DFT results

PBEsol run on Al2GeTe [I-42d] (remark: doubtful) finished: electron effective mass = 0.32 m₀
HSE06 run on LaNaSeTe [R-3m] finished: electron effective mass = 1.20 m₀